Simulation summary

cubic Au (space group Fm-3m, No. 225), sulfur replacing gold at the intrinsic stacking fault on the (111) plane by PBEsol on rescaled r2SCAN geometries (VASP) (remark: not checked against measurements; a lower structure may be missing) => segregation energy at the site closest to the fault plane (negative = bound) -0.047 eV
gaseous Zn(OMe)2, name: dimethoxozinc by binary-encounter-Bethe (BEB) theory on G0W0 levels//ωB97X-D3(BJ) (remark: not checked against measurements) => σ_ion (total, electron impact, 12 eV) 0.482 Å², σ_ion (total, electron impact, 15 eV) 1.46 Å², σ_ion (total, electron impact, 20 eV) 3.82 Å², σ_ion (total, electron impact, 30 eV) 7.53 Å², σ_ion (total, electron impact, 50 eV) 11.1 Å², σ_ion (total, electron impact, 70 eV) 12.2 Å²
4H-SiC, iron replacing silicon, on the hexagonal site of Si, net spin 4 μB at charge 0 and 5 μB at charge -1 by r2SCAN meta-GGA (remark: such energies were too low in their lab check) => vertical PL energy, conduction band electron captured by the defect at q = 0 1.46 eV, Franck-Condon photoionization energy for electron release from charge -1 2.03 eV, vertical emission energy for recombination of a valence band hole with the defect in charge state -1 0.58 eV, vertical valence-band-to-defect transition energy, initial charge 0 1.15 eV
cubic NbC (space group Fm-3m, No. 225), germanium interstitial migration by r2SCAN meta-GGA (remark: not checked against measurements) => migration energy for three-dimensional diffusion 3.38 eV, solution energy at the highest saddle point, relative to bulk Ge 11.21 eV, true interstitial energy above the ground-state configuration on a host lattice site 0.98 eV, direct interstitial hopping barrier (no intermediate substitutional configuration) 2.40 eV
amorphous oxide with a metal composition of In:Ga:Zn = 1:4:1, O atom (bonded to 2 In and 1 Ga; 2.60 Å from the defect) at interstitial H (charge -1; as a hydroxyl; nearest metals Ga at 2.4 Å, Ga at 2.5 Å, In at 2.5 Å, Ga at 3.3 Å and Ga at 3.5 Å) by LAK on r2SCAN geometries (remark: such values missed their lab check; a learned potential made the glass; the structure isn't a minimum in HSE06; metals trap two of the electrons, and in HSE06 such forms are almost never as stable as charge +1; includes a lasting rearrangement of the glass) => ¹⁷O quadrupolar coupling constant C_Q 4.97 MHz
rutile TiO₂, nitrogen interstitial defect by HSE06 hybrid DFT (remark: this charge state isn't settled) => shortest N–O separation, defect charge +5 1.36 Å
bare TiN(100) surface, I atom (bonded to Ti of the surface; one of 4 alike) of intact adsorbed SiI4, coverage 0.86 per nm² by r2SCAN ΔSCF on r2SCAN+rVV10 geometries (remark: not checked against measurements; partly dissociated, with a bond stretched by over 18%; at best metastable, as a reacted form is lower) => ΔBE(I 3d5/2) vs. I bonded to Si in SiI₄(g) (adsorbate-free surface work function Φ added) -4.75 eV, I 3d5/2 BE shift, initial-state part (adsorbate-free surface WF added, reference: I bonded to Si in gas-phase SiI₄) -2.49 eV, I 3d5/2 BE shift due to final-state effects, referenced to I bound to Si in SiI₄ vapor (WF of the adsorbate-free surface added to the BE) -2.26 eV
pristine Cu(100), ordered monolayer of the alcohol C4H10O (R-OH → RO* + ½ H2, R = butyl), 5.26 molecules per nm², 2 per cell by r2SCAN+rVV10 on rev-vdW-DF2 geometries (remark: this kind of calculation missed its lab check; such changes were mostly too negative) => change in work function after coating (Δφ) -1.30 eV
tetragonal WSi₂ (space group I4/mmm, No. 139), Bi impurity, rich limits set by the pure elements or spontaneous vacancies, ignoring other compounds by RPBE on r2SCAN geometries (remark: the same calculation in r2SCAN missed its lab check; may not be converged with the cell's size; this route is in doubt) => activation energy for Si-vacancy-mediated diffusion at equilibrium under W-rich conditions, referenced to the most stable site 1.21 eV, Si-rich equilibrium activation enthalpy of diffusion via V_Si, with its most stable site as the zero of energy 1.66 eV
C diffusion along the Σ3 (110) twist grain boundary in bcc Mo by DFT (PBEsol) (remark: the same calculation in r2SCAN missed its lab check) => activation energy for migration of interstitial C along [1-12] 1.91 eV, activation energy for migration of interstitial C along [1-1-1] 2.11 eV
reaction Al(C2H5)(Cp)* → Al(Cp)* + C2H5* on Al/Co-terminated CoAl(110) by harmonic transition-state theory on RPBE//rev-vdW-DF2 (remark: an adsorbate's ring lies on the surface, and has nearly left its metal) => 200 °C forward rate constant, log10(k/s⁻¹) -3.0, 300 °C forward rate constant, log10(k/s⁻¹) -0.5, 400 °C forward rate constant, log10(k/s⁻¹) 1.3
hexagonal AlN (space group P6₃mc, No. 186), interstitial magnesium at an a-type threading edge dislocation (TED), Burgers vector 1/3⟨11-20⟩, line along [0001], glide plane (1-100), core structure: 4 ring, one defect per 10.0 Å of line by HSE06 on r2SCAN geometries (remark: the same calculation in r2SCAN missed its lab check in Si; the clean core has a lower form, which was corrected for; the core shifts or is rebuilt, so it depends on the defects' spacing) => binding energy to the dislocation (positive = attractive) at a Fermi level 0.5 eV above the VBM 3.30 eV, binding energy to the dislocation (positive = attractive) at a Fermi level 3.72 eV above the VBM 6.91 eV
hydrogen loss from adsorbed CH₃CHCHC (CH₃CHCHC* → CH₂CHCHC* + H*) on the Mo/Si-terminated (110) slab of tetragonal MoSi₂ by harmonic transition-state theory on optB88-vdW//rev-vdW-DF2 (remark: the same calculation in rev-vdW-DF2 missed its lab check on barriers) => 200 °C forward rate constant, log10(k/s⁻¹) 1.7, 300 °C forward rate constant, log10(k/s⁻¹) 3.6, 400 °C forward rate constant, log10(k/s⁻¹) 4.9, log10 of the reverse rate constant in s⁻¹ at 300 °C, per site at unit coverages 6.1
Ge(111), with one H on each top Ge atom, etch step (*Ge)GeH2F + H2O(g) → *GeH + GeH2F(OH)(g) (H2O breaking the last Ge-Ge back bond), 1.25 nm² cell by HSE06-D3(BJ)//r2SCAN+rVV10 (remark: r2SCAN+rVV10 missed its lab check on barriers) => intrinsic activation barrier (referenced to the adsorbed reactants) 1.61 eV, transition state energy E_TS referenced to the free reactants 1.32 eV, ΔE‡_rev (adsorbed products → TS) 1.14 eV, maximum energy increase from any state to any later state along the reaction path, counting desorption 1.61 eV
amorphous Ga-Zn oxide (Ga:Zn = 2:1), O atom (neighbours Ga at 1.99 Å (which has 6 O), Ga at 2.01 Å (4 O), Zn at 2.08 Å (4 O), Ga at 2.17 Å (5 O); 2.62 Å from the defect) at an O vacancy (charge +1; the missing O was bonded to 2 Ga and 1 Zn; nearest metals Ga at 1.7 Å, Ga at 1.8 Å, Zn at 2.1 Å, Zn at 3.1 Å and Ga at 3.3 Å) by HSE06 on r2SCAN geometries (remark: not checked against measurements; a learned potential made the glass; this form is never the stable one in HSE06) => isotropic hyperfine interaction constant of the ¹⁷O nucleus -86.0 MHz, principal ¹⁷O hyperfine coupling constant of smallest magnitude -67.0 MHz, intermediate-magnitude principal value of the ¹⁷O hyperfine tensor -68.0 MHz, principal value of A(¹⁷O) with the largest magnitude -123 MHz
gas-phase dissociative ionization e⁻ + Sc(iPr)Cl2 → Sc(iPr)Cl + Cl⁺ + 2 e⁻ by CCSD(T)//ωB97X-D3(BJ) (remark: not checked against measurements) => 0 K thermochemical threshold energy 18.34 eV
amorphous In-Zn-O with In:Zn = 2:1, O atom (neighbours Zn at 1.90 Å (which has 4 O), In at 2.18 Å (5 O), In at 2.22 Å (6 O), In at 2.40 Å (6 O)), defect-free, quenched sample 7 by r2SCAN meta-GGA (remark: not checked against measurements; a learned potential made the glass) => initial-state O 1s core-level binding energy shift relative to the O average in the defect-free film 0.48 eV
the reaction Ru(acac)2(CO)2* + O* → Ru(CH3C(O)CHC(CH2)O)(acac)(CO)2* + OH* on Ru(10-15) precovered with 5.9 O per nm², 1.69 nm² cell, acac: acetylacetonate by RPBE//rev-vdW-DF2 (remark: the layer rearranges into a higher form than its reference, and a lower one may exist; the search may have missed a lower arrangement of the layer; the clean surface's cell may differ in width) => difference in gas-referenced transition-state energy between the covered and clean surfaces (covered − clean) 2.13 eV
H₂/Al-terminated Al₃Ti(110) with an I precoverage of 8.6 nm⁻², 1.4 nm² cell by RPBE//rev-vdW-DF2 (remark: the same calculation in rev-vdW-DF2 missed its lab check on clean surfaces; the surface itself rearranges; the layer rearranges into a lower form than its reference; the layer has a lower arrangement that the search missed; the search may have missed a lower arrangement of the layer; may include a further rebuilding of the surface) => surface binding energy of the adsorbate, E_b (negative if bound) 0.02 eV, ΔΔE_ads vs. clean surface (positive = weaker binding) 0.01 eV
gas-phase dissociative electron attachment e⁻ + BCl2(hmds) → BCl(hmds)⁻ (rearranged) + Cl, hmds: bis(trimethylsilyl)amido by r2SCAN-D4//ωB97X-D3(BJ) (remark: not checked against measurements) => 0 K thermochemical threshold energy 2.69 eV
hydroxylated wurtzite ZnO(0001), with 5.6 bridging OH per nm², reaction O-In(NMe2)2* + H2O → O-In(NMe2)(OH)* + HNMe2 (co-reactant's ligand exchange; following O-H* + In(NMe2)3 → O-In(NMe2)2* + HNMe2; the grafted In is bonded to one O and one OH of the surface), 1.08 nm² cell by RPBE//r2SCAN+rVV10 (remark: r2SCAN+rVV10 missed its lab check on barriers; a barrierless path may exist; the polar slab has an unscreened field; the reference surface relaxed to a lower form) => kinetic barrier, largest minimum-to-TS energy rise 0.35 eV, relative energy of the transition state (zero = separated reactants) -0.26 eV, backward barrier from an intermediate 0.28 eV, energetic span δE, max(E_j − E_i) with state j after state i, desorption included 0.91 eV
HfZrO₄ (space group Pc, No. 7), oxygen self-interstitial, net spin 1 μB at charge -1 and 0 μB at charge -2 by DD-r2SCAN (remark: one charge is never the lowest (negative U); such values missed their lab check) => vertical PL energy, conduction band electron captured by the defect at q = -1 2.32 eV, Franck-Condon photoionization energy for electron release from charge -2 5.73 eV
amorphous oxide with a metal composition of In:Ga:Zn = 2:1:1, In atom (with a share of the trapped electrons; neighbours O at 2.12, 2.16, 2.29 and 2.34 Å; nearest metal In at 3.02 Å; 2.07 Å from the defect) at an O vacancy holding one H (charge -1; as H on metal; the missing O was bonded to 2 In and 1 Ga; nearest metals In at 2.0 Å, In at 2.1 Å, Ga at 2.1 Å, Zn at 2.7 Å and Zn at 3.2 Å) by r2SCAN meta-GGA (remark: a learned potential made the glass; it may ionize in a larger cell; metals trap two of the electrons, and in HSE06 such forms are almost never as stable as charge +1) => defect-induced increase in the s-electron population of the atom's sphere 0.19
reaction Zr(N(CH3)2)3(Cp)* → Zr(cyclo[CCHCHCHCH])(N(CH3)2)3* + H* on Si-terminated ZrSi2(021) (axes c < a < b) by rev-vdW-DF2 => C–H distance in the transition state, breaking bond 1.48 Å, rigid-slab imaginary frequency at the first-order saddle point, given as a positive number 299 cm-1, net Bader charge of the adsorbate at the transition state -1.08 e, ΔZPE‡ (forward) -0.11 eV